formula & space group & case & functional & remark & result \\
\hline
wurtzite-type Zn$_{0.67}$Mg$_{0.33}$O with beryllium substituted on 8.33% of the cation sites & - & fully relaxed, one Zn$_{28}$Mg$_{16}$Be$_4$O$_{48}$ SQS, uniform switching through the layered hexagonal (P6_3/mmc) structure & HSE06 on r2SCAN+rVV10 geometries & not checked against measurements & polarization switching barrier 92.4 meV per formula unit \\
monoclinic HfO2 & P21/c & B on Hf's site, charge -1, B relaxed off the site, like an interstitial beside a vacancy, no free-carrier scattering, 1e20 defects/cm³ & HSE06 (partly with r2SCAN force constants) + T-matrix and Boltzmann transport & the same calculation in r2SCAN missed its lab check on dopants that give free carriers; the defect's scattering is probably a little low; the host's anharmonic force constants fit less well than usual & average phonon-defect scattering rate at 1.5 THz 11 ns⁻¹; average phonon-defect scattering rate at 2 THz 35 ns⁻¹; average phonon-defect scattering rate at 3 THz 84 ns⁻¹; average phonon-defect scattering rate at 4 THz 94 ns⁻¹; average phonon-defect scattering rate at 6 THz 110 ns⁻¹; average phonon-defect scattering rate at 8 THz 120 ns⁻¹ \\
CH$_3$CCH/RhSi(011) (MnP-type, Si-terminated, axes b < a < c) & - & - & detailed balance with unit sticking on rev-vdW-DF2 & this method missed its lab check on binding energies & base-10 logarithm of the desorption rate constant in s⁻¹ at 200 °C -3.6; base-10 logarithm of the desorption rate constant in s⁻¹ at 300 °C 0.1; base-10 logarithm of the desorption rate constant in s⁻¹ at 400 °C 2.7 \\
dissociation of an isolated Si$_2$HCl$_5$ molecule into SiCl$_3$SiHCl and Cl⁻ upon capture of a free electron & - & parent molecule: pentachlorodisilane & ωB97M-V//ωB97X-D3(BJ) & not checked against measurements & reaction threshold energy from thermochemistry at 0 K 1.06 eV \\
clean NiSi(010) surface (indexed in Pnma with b as the shortest axis) & - & surface Ni atom (bonded to 4 Si, and to C and Ni of the adsorbate; 0.3 Å above the adsorbate-free surface's top heavy atom) beside reacted Ni(CO)4 (split into C3NiO3 (on Ni and Si) and CO (on Ni)), θ = 0.89 nm⁻² & r2SCAN on r2SCAN+rVV10 geometries & the thin slab distorts; the surface is metastable, as it has a lower form; other products may be lower & initial-state Bader charge of Ni (no core hole) -0.26 e; final-state Bader charge of Ni, including the core-hole charge 0.04 e \\
Hf$_{0.5}$Zr$_{0.5}$O$_2$ (polar orthorhombic, Pca2_1) with Al on 6.25% of cation sites and O-site vacancies of which 1.56% of O sites are compensating and 1.56% uncompensated & - & zero stress, single Hf$_{15}$Zr$_{15}$Al$_2$O$_{62}$ SQS, homogeneous polarization switching via Pbcm, O ions crossing the cation planes & LDA & not checked against measurements & polarization switching barrier 137.7 meV per formula unit; end-point energy difference of the switching path (final minus initial) at fixed dopant arrangement 31.5 meV per formula unit; ½ΔP on switching, c-axis component 69.9 μC/cm2 \\
the 180° domain wall on (21-30) in wurtzite Al0.546Sc0.454N & - & an IDB* with a kink every 2½ cells, whose step moves those kinks, one random arrangement of 216 sites & r2SCAN+rVV10 & not checked against measurements & domain wall energy per unit area 201 mJ/m² \\
α-CaF$_2$ & - & point defect $\mathrm{Cl_{F}}$, each chemical potential set to the energy per atom of the pure element & HSE06 & not checked against measurements & defect formation energy E^f for a mid-gap Fermi level 3.72 eV; preferred defect charge q with the electron chemical potential at mid-gap 0.00 e; E$_{form}$ at the VBM (q = +4) -0.62 eV; E$_{form}$ at the VBM (q = +2) 0.32 eV; E$_{form}$ at the VBM (q = 0) 3.72 eV \\
(0001)-oriented wurtzite Al$_{0.75}$Y$_{0.25}$N between short-circuited nitrogen-terminated NbN(111) electrodes & - & thickness 8 cation layers, zigzag-chain ordering of the minority cation, B1-NbN strained to the film's in-plane lattice, single domain, abrupt interfaces, P pointing from the first layer to the last & r2SCAN+rVV10 & not checked against measurements; the electrode is strained by up to 7.4%; an electrode reconstructed & DOS at the Fermi level in cation layer 1 0.0037 per eV per cation; DOS at the Fermi level in cation layer 2 0.00011 per eV per cation; DOS at the Fermi level in cation layer 3 3.1e-05 per eV per cation; DOS at the Fermi level in cation layer 4 2.6e-06 per eV per cation; DOS at the Fermi level in cation layer 5 7.6e-06 per eV per cation; DOS at the Fermi level in cation layer 6 4.3e-05 per eV per cation \\
formation of the [NbOCl(OH)₃(H₂O)]⁻ anion by H⁺ release from aqueous [NbOCl(OH)₂(H₂O)₂] & - & - & DLPNO-CCSD(T)/CBS//B3LYP-D4 plus ωB97M-V/SMD solvation with no outer waters and a literature proton hydration energy & the same calculation in ωB97M-V/SMD missed its lab check; the method's mean absolute error on like measurements is 4.4 log units & pKa value at 25 °C 6.1 \\
vacant O site near the boundary between non-crystalline Al$_2$O$_3$ and non-crystalline InGaZn$_4$O$_7$ & - & 0.7 Å from interface 1 in a-Al$_2$O$_3$, coordinated by 2 Al and 1 Zn, E$_F$ at the a-InGaZn$_4$O$_7$ VBM, chemical potential referenced to O$_2$ molecules & r2SCAN & one site in one model; includes a wider rearrangement of the stack; not checked against measurements & defect formation energy in charge state +1 4.17 eV; defect formation energy in charge state 0 5.74 eV \\
molybdenum-doped monoclinic HfO$_2$, S.G. P21/c, cation-site fractions 6.25% Mo and 3.12% compensating vacancies & - & σ = 0, single SQS configuration, Hf$_{29}$Mo$_2$O$_{64}$ & LDA & - & direction-averaged clamped-strain static permittivity 18.5; smallest principal value of ε$_r$^S (static) 15.7; intermediate principal static dielectric constant at constant strain 19.4; maximum principal value of the clamped static dielectric tensor (constant strain) 20.4 \\
a 2-atom Ir cluster on Rh(111) & - & lowest flat-lying form & PBEsol & - & minimum Ir-Ir interatomic distance in the cluster 2.39 Å; d$_{min}$(Rh_surf) 2.42 Å; Σq_Bader over the cluster atoms -0.16 e; net Hirshfeld spin moment of the cluster 0.0 Bohr magnetons; E$_{adh}$ (vs. isolated cluster at its as-adsorbed geometry, positive if bound) 7.90 eV \\
Mo & Im-3m & Ta on Mo's site next to a vacancy of Mo, in the lowest form on its migration path & r2SCAN & a rival form or path lies close; the same calculation in PBEsol missed its lab check & lowest eigenvalue of the elastic dipole tensor (positive for lattice expansion) -6.0 eV; middle principal value of the elastic dipole tensor P$_{ij}$ (positive = expands the crystal) -6.0 eV; largest principal value of the elastic dipole tensor (positive for lattice expansion) -5.8 eV \\
Si-H-terminated α-cristobalite SiO$_2$(101) (4.9 groups/nm²) & - & reaction SiMe3(NMe2) → SiMe3* + NMe2* (opening one of the surface's Si-O bonds; SiMe3(NMe2) = (dimethylamino)trimethylsilane), 1.63 nm² periodic slab, gas held at 10 Pa & transition-state theory on HSE06-D3(BJ)//r2SCAN+rVV10 & r2SCAN+rVV10 missed its lab check on sticking probabilities; the product can fall back, so it assumes a further step that takes 1 s; with estimated vibrations & log10 of the site-normalized net reaction rate in s⁻¹ at 150 °C, with competing channels neglected -25.8; log10 of the site-normalized net reaction rate in s⁻¹ at 250 °C, with competing channels neglected -23.9; log10 of the site-normalized net reaction rate in s⁻¹ at 350 °C, with competing channels neglected -22.6; log10 of the site-normalized net reaction rate in s⁻¹ at 450 °C, with competing channels neglected -21.7 \\
alpha-Ga2O3 & R-3c & Pb on Ga's site & HSE06 & - & shortest Pb–O bond length, q = +1 2.04 Å; Δr(Pb) from the lattice site, q = +1 0.08 Å; shortest Pb–O bond length, q = -1 2.23 Å; Δr(Pb) from the lattice site, q = -1 0.41 Å \\
Pd$_3$NaH$_2$ & Cmmm & geometry optimized at the r²SCAN level, axis convention c < a < b & LAK + Boltzmann transport with a constant mean free path & not checked against measurements & transverse orbital magnetoresistance Δρ/ρ at Bλ = 100 T nm (averaged over three axes) 0.61 %; transverse orbital magnetoresistance Δρ/ρ at Bλ = 1000 T nm (averaged over three axes) 24 %; orbital magnetoresistance with field parallel to current (average of three axes, B times mean free path = 100 T nm) 0.30 %; orbital magnetoresistance with field parallel to current (average of three axes, B times mean free path = 1000 T nm) 9.2 % \\
Cu in place of one Ru atom in the top plane of the Ru(0001) surface & - & - & BEEF-vdW on rescaled rev-vdW-DF2 geometries & the same calculation in rev-vdW-DF2 missed its lab check on pure metals & reaction energy ΔE for host + Cu(s) → Cu-substituted host + Ru(s) -0.02 eV; solute segregation energy (zero at the corresponding site 4.2 Å deep, negative where this site is more stable) -0.82 eV \\
HexSH adsorbed on bare Co(0001) & - & 0.68 intact molecules per nm² & vdW-DF2 & the same calculation in r2SCAN+rVV10 missed its lab check; at best metastable, as a reacted form is lower in r2SCAN+rVV10 & ΔE$_{ads}$ (negative means binding) -0.83 eV \\
reaction AlH(acac)* → AlH* + acac* on Al-terminated RuAl(100) & - & acac: acetylacetonate & rev-vdW-DF2 & an earlier saddle may be higher; the saddle is mainly another motion than the bond's breaking & Al-C bond length in the transition state (breaking bond) 2.32 Å; rigid-slab imaginary frequency at the first-order saddle point, given as a positive number 46 cm-1; Q$_{ads}$^TS (Bader, net) -1.74 e; ZPE(TS) − ZPE(reactant state) -0.05 eV \\
gas-phase reaction Cu(hfac)(C2Me2) → Cu(hfac) + butyne & - & C2Me2: 2-butyne, butyne: 2-butyne, hfac: hexafluoroacetylacetonato & PBE0-D3(BJ) & - & Cu-C internuclear distance to the outgoing ligand in the undissociated reactant 1.939 Å; total Wiberg-Mayer bond order to the leaving ligand 0.70; QTAIM charge of the leaving ligand in the reactant 0.02 e; electronic dissociation energy to unrelaxed fragments 223 kJ/mol \\
elementary step cyclo[CH$_2$CH$_2$CH$_2$CH$_2$CH$_2$CH$_2$CHCH]* → cyclo[CH$_2$CH$_2$CH$_2$CHCH$_2$CH$_2$CHCH]* + H* over Si-terminated PtSi(011) (lattice parameters b < a < c) & - & - & harmonic transition-state theory on r2SCAN+rVV10//rev-vdW-DF2 & the same calculation in rev-vdW-DF2 missed its lab check on barriers & log10 of the forward rate constant in s⁻¹ at 200 °C -9.5; log10 of the forward rate constant in s⁻¹ at 300 °C -5.6; log10 of the forward rate constant in s⁻¹ at 400 °C -2.9; log₁₀(k_−1/s⁻¹), reverse step, per site with θ = 1 for each reacting adsorbate, T = 300 °C -9.3; log10 of the reaction probability per gas-surface collision at 300 °C -5.2 \\
monoclinic (P21/c) ZrO2 with Ce on 3.12% of the cation sites & - & stress-free, one quasi-random Zr31CeO64 cell & r2SCAN+rVV10 & - & Z*(Ce), mean 5.52 e; Z*(Zr), mean 5.32 e; Z*(O), mean -2.66 e \\
clean TiC (100) facet & - & reaction SiMe3(NMe2) → C5H14NSi* + H* (by C-H scission; SiMe3(NMe2) = (dimethylamino)trimethylsilane), 1.21 nm² supercell & RPBE//r2SCAN+rVV10 & not checked against measurements & reaction energy with the products still adsorbed, referenced to the separated reactants 1.72 eV \\
reaction of Si(NH$_2$)(OSiH$_3$)$_2$(NHSiH$_3$) with H$_2$O in water to give SiH$_3$(NH$_2$) and Si(OH)(NH$_2$)(OSiH$_3$)$_2$ & - & solutes in molecular (undissociated) form, 1 M in pure water, implicit solvation only & ωB97M-V/SMD//B3LYP-D4 & checked against only a few measurements & Gibbs free energy of reaction at 25 °C -33.4 kJ/mol; reaction electronic energy -18.0 kJ/mol \\
ZrO$_2$ in the monoclinic P21/c phase with cation-site fractions of 12.5% Al and 6.25% Ti and a compensating O-site vacancy fraction of 3.12% & - & σ = 0, single SQS configuration, Zr$_{26}$Al$_4$Ti$_2$O$_{62}$ & LDA & - & direction-averaged clamped-strain static permittivity 19.2; smallest principal value of ε$_r$^S (static) 16.3; intermediate principal static dielectric constant at constant strain 19.6; maximum principal value of the clamped static dielectric tensor (constant strain) 21.8 \\
gaseous RuH(PF3)2 & - & name: hydridobis(trifluorophosphine)ruthenium & binary-encounter-Bethe (BEB) theory on Hartree-Fock orbitals with an ωB97M-V threshold & not checked against measurements; Hartree-Fock's electronic state may differ from DFT's & electron-impact ionisation rate coefficient for Maxwellian electrons at kT = 2 eV 3.3e-16 m³/s; electron-impact ionisation rate coefficient for Maxwellian electrons at kT = 3 eV 2.3e-15 m³/s; electron-impact ionisation rate coefficient for Maxwellian electrons at kT = 5 eV 1.4e-14 m³/s; electron-impact ionisation rate coefficient for Maxwellian electrons at kT = 10 eV 8.2e-14 m³/s \\
(100) surface of β-ZrF$_4$ with one ZrF$_4$ unit added & - & reaction Zr* + 4 F* + 2 C2H6(g) → ZrF2(C2H5)2(g) + 2 HF(g) at the added Zr atom (originally bonded to 6 F), 1.54 nm² surface cell & ωB97M-V//r2SCAN+rVV10 & r2SCAN+rVV10 missed its lab check on which materials etch & energy of the overall reaction per atom removed 6.97 eV \\
a-InGaZnO$_4$ cooled at a rate of 3 × 10¹² K/s & - & Zn atom (bonded to 4 O; 3.47 Å from the defect) at interstitial H (charge -1; as H on metal; nearest metals Zn at 1.7 Å, In at 1.8 Å, In at 2.8 Å, Ga at 3.3 Å and Zn at 3.5 Å) & HSE06 on r2SCAN geometries & such values missed their lab check; a learned potential made the glass; usually not the lowest form at this charge & ⁶⁷Zn quadrupole coupling C_Q (eQV_zz/h) 10.4 MHz \\
quartz-type GeO$_2$ & - & point defect $\mathrm{W_{Ge}}$ & r2SCAN with HSE06 band edges & - & zero-phonon line for hole capture in charge state +1 3.34 eV; relaxation energy for hole capture in charge state +1 1.15 eV; mean phonon energy of the q → q + 1 hole-capture transition with q = +1 92 meV; lower-bound estimate of the Huang–Rhys parameter S for hole trapping in charge state +1 12.4; classical hole capture barrier from the configuration coordinate diagram (initial charge +1) 1.05 eV; emission FWHM at 300 K for hole capture in charge state +1 0.79 eV \\
fluorinated α-Al$_2$O$_3$(0001) with 15.3×10¹⁴ F/cm² & - & top Al atom (originally bonded to 3 O and 3 F) carrying 1 Cl (the surface has 1 F fewer), 1.37 nm² surface cell & r2SCAN+rVV10 & - & atoms-in-molecules (AIM) Bader charge of Al 2.60 e; outward displacement Δz of the aluminum atom 0.04 Å; shortest Al-surface bond distance, d$_{min}$ 1.76 Å; number of bonds still linking the Al atom to the surface 5 \\
the gas-phase dissociative electron attachment e⁻ + Zr(NMe2)2(OH)2 → Zr(NMe2)(OH)2 + NMe2⁻ & - & - & r2SCAN-D4//ωB97X-D3(BJ) & not checked against measurements & reaction threshold energy from thermochemistry at 0 K 3.02 eV \\